Formula & Theory & Remark & Result \\
\hline
a-SiB:H (6 at.% Si, 60 at.% B and 34 at.% H, 1.976 g/cm3) & r2SCAN+rVV10 & a learned potential made the glass & Young's modulus 168.592 GPa; ⟨CN⟩ 5.944; average nearest-neighbor bond length 1.802 Å; formation energy per atom (E_form) 0.085 eV/atom; hydrostatic stress (compression positive) 7.526 GPa \\
a-SiC:H (10 at.% Si, 59 at.% C and 31 at.% H, 1.977 g/cm3) & r2SCAN+rVV10 & a learned potential made the glass & Young's modulus 118.426 GPa; ⟨CN⟩ 3.402; average nearest-neighbor bond length 1.608 Å; formation energy per atom (E_form) 0.220 eV/atom; hydrostatic stress (compression positive) 2.865 GPa \\
a-SiN:H (36 at.% Si, 32 at.% N and 32 at.% H, 2.284 g/cm3) & r2SCAN+rVV10 & a learned potential made the glass & Young's modulus 115.898 GPa; average nearest-neighbor bond length 1.789 Å; formation energy per atom (E_form) -0.588 eV/atom; hydrostatic stress (compression positive) 0.609 GPa \\
a-C:H (93 at.% C and 7 at.% H, 2.508 g/cm3) & r2SCAN+rVV10 & a learned potential made the glass & Young's modulus 373.637 GPa; ⟨CN⟩ 3.277; average nearest-neighbor bond length 1.476 Å; formation energy per atom (E_form) 0.552 eV/atom; hydrostatic stress (compression positive) 1.665 GPa \\
a-SiC:H (34 at.% Si, 34 at.% C and 32 at.% H, 2.197 g/cm3) & r2SCAN+rVV10 & a learned potential made the glass & Young's modulus 147.844 GPa; average nearest-neighbor bond length 1.903 Å; formation energy per atom (E_form) 0.027 eV/atom; hydrostatic stress (compression positive) -2.723 GPa \\
a-SiN0.887 (2.828 g/cm3) & r2SCAN+rVV10 & a learned potential made the glass & Young's modulus 214.974 GPa; average nearest-neighbor bond length 1.875 Å; formation energy per atom (E_form) -0.780 eV/atom; hydrostatic stress (compression positive) -2.875 GPa \\
amorphous B73Si27 at 2.419 g/cm³ & r2SCAN+rVV10 & a learned potential made the glass & Young's modulus 225.443 GPa; ⟨CN⟩ 5.367; average nearest-neighbor bond length 1.918 Å; formation energy per atom (E_form) 0.263 eV/atom; hydrostatic stress (compression positive) -3.047 GPa \\
a-B:H (79 at.% B and 21 at.% H, 2.134 g/cm3) & r2SCAN+rVV10 & a learned potential made the glass & Young's modulus 286.288 GPa; ⟨CN⟩ 6.151; average nearest-neighbor bond length 1.769 Å; formation energy per atom (E_form) 0.114 eV/atom; hydrostatic stress (compression positive) 7.700 GPa \\
amorphous B43N27Si16H14 at 2.610 g/cm³ & r2SCAN+rVV10 & a learned potential made the glass & Young's modulus 243.449 GPa; ⟨CN⟩ 4.130; average nearest-neighbor bond length 1.725 Å; formation energy per atom (E_form) -0.374 eV/atom; hydrostatic stress (compression positive) 8.187 GPa \\
a-SiB1.667C2.095 (2.629 g/cm3) & r2SCAN+rVV10 & a learned potential made the glass & Young's modulus 294.348 GPa; average nearest-neighbor bond length 1.744 Å; formation energy per atom (E_form) 0.170 eV/atom; hydrostatic stress (compression positive) -3.052 GPa \\
amorphous Si86C14 at 2.312 g/cm³ & r2SCAN+rVV10 & a learned potential made the glass & Young's modulus 127.114 GPa; average nearest-neighbor bond length 2.259 Å; formation energy per atom (E_form) 0.285 eV/atom; hydrostatic stress (compression positive) -3.950 GPa \\
a-SiCO (atomic ratio Si:C:O = 64:29:7, 2.610 g/cm3) & r2SCAN+rVV10 & a learned potential made the glass & Young's modulus 181.621 GPa; average nearest-neighbor bond length 2.045 Å; formation energy per atom (E_form) -0.071 eV/atom; hydrostatic stress (compression positive) -3.651 GPa \\
a-C:H (64 at.% C and 36 at.% H, 2.759 g/cm3) & r2SCAN+rVV10 & a learned potential made the glass & Young's modulus 537.459 GPa; ⟨CN⟩ 3.812; average nearest-neighbor bond length 1.497 Å; formation energy per atom (E_form) 0.340 eV/atom; hydrostatic stress (compression positive) 39.368 GPa \\
a-BN (atomic ratio B:N = 78:22, 2.094 g/cm3) & r2SCAN+rVV10 & a learned potential made the glass & Young's modulus 224.155 GPa; ⟨CN⟩ 4.472; average nearest-neighbor bond length 1.684 Å; formation energy per atom (E_form) -0.227 eV/atom; hydrostatic stress (compression positive) -1.982 GPa \\
amorphous Sb33Te67 & r2SCAN+rVV10 & a learned potential made the glass & Young's modulus 20.616 GPa; ⟨CN⟩ 2.607; formation energy per atom (E_form) 0.020 eV/atom \\
a-Si:H (51 at.% Si and 49 at.% H, 1.882 g/cm3) & r2SCAN+rVV10 & a learned potential made the glass & Young's modulus 54.717 GPa; ⟨CN⟩ 4.000; average nearest-neighbor bond length 2.324 Å; formation energy per atom (E_form) 0.169 eV/atom; hydrostatic stress (compression positive) 3.567 GPa \\
a-C:H (86 at.% C and 14 at.% H, 2.165 g/cm3) & r2SCAN+rVV10 & a learned potential made the glass & Young's modulus 232.958 GPa; ⟨CN⟩ 3.141; average nearest-neighbor bond length 1.438 Å; formation energy per atom (E_form) 0.422 eV/atom; hydrostatic stress (compression positive) 3.112 GPa \\
a-SiC0.37 (2.223 g/cm3) & r2SCAN+rVV10 & a learned potential made the glass & Young's modulus 124.078 GPa; average nearest-neighbor bond length 2.153 Å; formation energy per atom (E_form) 0.318 eV/atom; hydrostatic stress (compression positive) -6.633 GPa \\
a-SiN0.316 (2.615 g/cm3) & r2SCAN+rVV10 & a learned potential made the glass & Young's modulus 152.523 GPa; ⟨CN⟩ 3.757; average nearest-neighbor bond length 2.114 Å; formation energy per atom (E_form) -0.219 eV/atom; hydrostatic stress (compression positive) 2.133 GPa \\
amorphous C67H24Si9 at 2.157 g/cm³ & r2SCAN+rVV10 & a learned potential made the glass & Young's modulus 175.242 GPa; ⟨CN⟩ 3.387; average nearest-neighbor bond length 1.593 Å; formation energy per atom (E_form) 0.333 eV/atom; hydrostatic stress (compression positive) 3.296 GPa \\
a-BCN (atomic ratio B:C:N = 72:12:16, 2.865 g/cm3) & r2SCAN+rVV10 & a learned potential made the glass & Young's modulus 492.015 GPa; ⟨CN⟩ 4.920; average nearest-neighbor bond length 1.678 Å; formation energy per atom (E_form) -0.058 eV/atom; hydrostatic stress (compression positive) 11.798 GPa \\
a-SiCN:H (16 at.% Si, 51 at.% C, 13 at.% N and 20 at.% H, 2.572 g/cm3) & r2SCAN+rVV10 & a learned potential made the glass & Young's modulus 235.893 GPa; ⟨CN⟩ 3.477; average nearest-neighbor bond length 1.633 Å; formation energy per atom (E_form) -0.003 eV/atom; hydrostatic stress (compression positive) 7.488 GPa \\
a-SiC:H (39 at.% Si, 40 at.% C and 21 at.% H, 2.234 g/cm3) & r2SCAN+rVV10 & a learned potential made the glass & Young's modulus 165.580 GPa; average nearest-neighbor bond length 1.924 Å; formation energy per atom (E_form) 0.115 eV/atom; hydrostatic stress (compression positive) -7.286 GPa \\
a-SiNOH (atomic ratio Si:N:O:H = 77:11:5:7, 2.529 g/cm3) & r2SCAN+rVV10 & a learned potential made the glass & Young's modulus 118.264 GPa; average nearest-neighbor bond length 2.186 Å; formation energy per atom (E_form) -0.139 eV/atom; hydrostatic stress (compression positive) 3.780 GPa \\
amorphous Si64N21H8O7 at 2.140 g/cm³ & r2SCAN+rVV10 & a learned potential made the glass & Young's modulus 95.953 GPa; ⟨CN⟩ 3.575; average nearest-neighbor bond length 2.082 Å; formation energy per atom (E_form) -0.478 eV/atom; hydrostatic stress (compression positive) -3.072 GPa \\
a-SiOH (atomic ratio Si:O:H = 71:10:19, 2.207 g/cm3) & r2SCAN+rVV10 & a learned potential made the glass & Young's modulus 93.248 GPa; ⟨CN⟩ 3.752; average nearest-neighbor bond length 2.248 Å; formation energy per atom (E_form) -0.213 eV/atom; hydrostatic stress (compression positive) 1.642 GPa \\
amorphous Si66H34 at 2.218 g/cm³ & r2SCAN+rVV10 & a learned potential made the glass & Young's modulus 92.537 GPa; average nearest-neighbor bond length 2.318 Å; formation energy per atom (E_form) 0.233 eV/atom; hydrostatic stress (compression positive) 5.857 GPa \\
a-SiC4.562N0.688 (3.245 g/cm3) & r2SCAN+rVV10 & a learned potential made the glass & Young's modulus 498.348 GPa; ⟨CN⟩ 3.722; average nearest-neighbor bond length 1.629 Å; formation energy per atom (E_form) 0.347 eV/atom; hydrostatic stress (compression positive) 14.645 GPa \\
a-SiC0.491N0.263 (2.334 g/cm3) & r2SCAN+rVV10 & a learned potential made the glass & Young's modulus 156.432 GPa; average nearest-neighbor bond length 1.973 Å; formation energy per atom (E_form) 0.003 eV/atom; hydrostatic stress (compression positive) -7.615 GPa \\
amorphous H40Si32C28 at 1.766 g/cm³ & r2SCAN+rVV10 & a learned potential made the glass & Young's modulus 69.077 GPa; average nearest-neighbor bond length 1.895 Å; formation energy per atom (E_form) 0.011 eV/atom; hydrostatic stress (compression positive) -1.839 GPa \\
a-SiC1.667N0.364 (2.682 g/cm3) & r2SCAN+rVV10 & a learned potential made the glass & Young's modulus 249.099 GPa; ⟨CN⟩ 3.510; average nearest-neighbor bond length 1.752 Å; formation energy per atom (E_form) 0.172 eV/atom; hydrostatic stress (compression positive) -1.977 GPa \\
a-BCN (atomic ratio B:C:N = 55:33:12, 3.109 g/cm3) & r2SCAN+rVV10 & a learned potential made the glass & Young's modulus 583.750 GPa; ⟨CN⟩ 4.483; average nearest-neighbor bond length 1.613 Å; formation energy per atom (E_form) 0.166 eV/atom; hydrostatic stress (compression positive) 28.934 GPa \\